First-principles data

Q: What does r2SCAN ΔSCF on HSE06 geometries give for a Si atom (bonded to 2 H at 1.48 to 1.50 Å and 2 Si at 2.33 to 2.34 Å; bonded to the added H; 0.1 Å into the Si from the interface) at interstitial H (charge -1; 1.3 Å into the amorphous SiO2 from the interface) in a stack of SiO2 film on the Si(110) substrate (remark: atoms' shifts narrowly missed their lab check; one small model of the interface; the frozen core made Si's shifts 12% too large in test molecules)?
A: The core-level Si 2p binding-energy shift (relative to the same atom without the defect) is -0.47 eV.

Task: estimate the r2SCAN ΔSCF on HSE06 geometries result for a Si atom (bonded to 1 H at 1.74 Å and 4 C at 1.90 to 1.98 Å; bonded to the added H; 3.2 Å into the 4H-SiC from the interface at the Si face (0001) of 4H-SiC) at interstitial H (charge -1; 2.5 Å into the 4H-SiC from the interface at the Si face (0001) of 4H-SiC) in a stack of nitrided SiO2 on the polar faces of 4H-SiC (remark: atoms' shifts narrowly missed their lab check; one small model of the interface; the frozen core made Si's shifts 12% too large in test molecules).
Answer: core-level Si 2p binding-energy shift (relative to the same atom without the defect) -0.58 eV

Q: What does r2SCAN ΔSCF on HSE06 geometries give for a Si atom (bonded to 3 Si at 2.34 to 2.44 Å; 2.1 Å from the defect's centre; 4.9 Å into the Si0.75Ge0.25 from the interface) at a Ge vacancy (charge -2; 6.3 Å into the Si0.75Ge0.25 from the interface) in a stack of SiO2 on strained Si0.75Ge0.25(001) lattice-matched in plane to Si (remark: atoms' shifts narrowly missed their lab check; one small model of the interface; the alloy is an ordered stand-in; the frozen core made Si's shifts 12% too large in test molecules; not converged with the cell's size)?
A: The core-level Si 2p binding-energy shift (relative to the same atom without the defect) is -1.17 eV.

Task: estimate the r2SCAN ΔSCF on HSE06 geometries result for a Si atom (bonded to 2 O at 1.70 to 1.80 Å and 2 Si at 2.41 to 2.44 Å; 0.0 Å from the defect's centre; 0.1 Å into the Si from the interface) at a Si dangling bond (backed by two Si and one O) (charge +1; 0.1 Å into the Si from the interface) in a stack of Al2O3 film on the Si(001) substrate (remark: atoms' shifts narrowly missed their lab check; one small model of the interface; the frozen core made Si's shifts 12% too large in test molecules).
Answer: core-level Si 2p binding-energy shift (relative to the mean line inside the Si without the defect) 2.80 eV

Task: estimate the PBEsol ΔSCF on r2SCAN geometries result for Si on La's site next to Si on La's site in hexagonal La2O3 (P-3m1) (charge 0, atom: Si with 4 O at 1.64 to 1.67 Å, part of the defect) (remark: such values missed their lab check; the frozen core may make Si's shifts 10 to 20% too large).
Answer: core-level Si 2p binding-energy shift (relative to Si on La's site at charge +1) -0.36 eV

Q: What does PBEsol ΔSCF on HSE06 geometries give for a Si atom (bonded to 1 N at 1.82 Å and 2 Si at 2.36 to 2.45 Å; 3.2 Å from the defect's centre; 1.0 Å into the Si from the interface) at an N vacancy with added H (charge 0; 0.3 Å into the amorphous Si3N4 from the interface) in a stack of Si3N4 film on the Si(001) substrate (remark: atoms' shifts narrowly missed their lab check; one small model of the interface; atoms move off their sites; the frozen core made Si's shifts 12% too large in test molecules)?
A: The core-level Si 2p binding-energy shift (relative to the mean line inside the Si without the defect) is 0.77 eV, the initial-state part of the Si 2p shift (relative to the mean line inside the Si without the defect) is 0.89 eV and the final-state (screening) part of the Si 2p shift (relative to the mean line inside the Si without the defect) is -0.12 eV.

Task: estimate the r2SCAN ΔSCF result for N on O's site next to Si on Hf's site in HfSiO4 (I41/amd) (charge +1, atom: Si with 5 O at 1.82 to 1.93 Å, 1 N at 1.86 Å and 1 Si at 2.63 Å, part of the defect) (remark: such values missed their lab check; the frozen core may make Si's shifts 10 to 20% too large).
Answer: core-level Si 2p binding-energy shift (relative to the perfect crystal) 2.06 eV, initial-state part of the Si 2p shift (relative to the perfect crystal) 2.44 eV and final-state (screening) part of the Si 2p shift (relative to the perfect crystal) -0.38 eV

Q: What does HSE06 ΔSCF on r2SCAN geometries give for scandium replacing silicon in disilicon dinitride oxide (Si2N2O) (Cmc2_1) (charge -1, atom: Si with 1 O at 1.59 Å and 3 N at 1.73 Å, 3.2 Å from the defect) (remark: such values missed their lab check; the frozen core may make Si's shifts 10 to 20% too large)?
A: The core-level Si 2p binding-energy shift (relative to the perfect crystal) is -1.13 eV.

Q: What does PBEsol ΔSCF on HSE06 geometries give for a Si atom (bonded to 3 O at 1.62 to 1.65 Å and 1 Ga at 2.49 Å; 2.9 Å from the defect's centre; 1.7 Å into the amorphous SiO2 from the interface at the Ga face (0001) of GaN) at an O vacancy with added H (charge -1; 0.9 Å into the amorphous SiO2 from the interface at the Ga face (0001) of GaN) in a stack of slab of GaN with SiO2-covered polar faces (remark: atoms' shifts narrowly missed their lab check; one small model of the interface; atoms move off their sites; the frozen core made Si's shifts 12% too large in test molecules)?
A: The core-level Si 2p binding-energy shift (relative to the same atom without the defect) is -1.18 eV, the initial-state part of the Si 2p shift (relative to the same atom without the defect) is -0.58 eV and the final-state (screening) part of the Si 2p shift (relative to the same atom without the defect) is -0.60 eV.

Q: What does HSE06 ΔSCF on r2SCAN geometries give for a zirconium vacancy next to fluorine replacing oxygen in zirconium silicate (ZrSiO4) (I4_1/amd) (charge -3, atom: Si with 3 O at 1.60 Å and 1 F at 1.62 Å, 1.6 Å from the defect) (remark: such values missed their lab check; the frozen core may make Si's shifts 10 to 20% too large)?
A: The core-level Si 2p binding-energy shift (relative to the perfect crystal) is 0.09 eV.

Q: What does r2SCAN ΔSCF on HSE06 geometries give for a Si atom (bonded to 1 H at 1.42 Å and 3 N at 1.75 to 1.78 Å; bonded to the added H; 5.7 Å into the amorphous Si3N4 from the interface at the metal face (0001) of Al0.25Ga0.75N) at interstitial H (charge -1; 5.4 Å into the amorphous Si3N4 from the interface at the N face (000-1) of Al0.25Ga0.75N) in a stack of slab of Al0.25Ga0.75N with Si3N4-covered polar faces (remark: atoms' shifts narrowly missed their lab check; one small model of the interface; includes a wider rearrangement of the stack; the frozen core made Si's shifts 12% too large in test molecules)?
A: The core-level Si 2p binding-energy shift (relative to the mean line inside the amorphous Si3N4 without the defect) is -1.07 eV.

Q: What does r2SCAN ΔSCF on HSE06 geometries give for a Si atom (bonded to 3 Si at 2.36 to 2.43 Å; 2.1 Å from the defect's centre; 7.5 Å into the Si from the other interface) at a Si vacancy (charge -2; 7.5 Å into the Si from the interface) in a stack of coherent epitaxial Si0.75Ge0.25 film on Si(001) (remark: atoms' shifts narrowly missed their lab check; one small model of the interface; the frozen core made Si's shifts 12% too large in test molecules; includes this model's interface dipole)?
A: The core-level Si 2p binding-energy shift (relative to the mean line inside the Si0.75Ge0.25 without the defect) is -0.93 eV.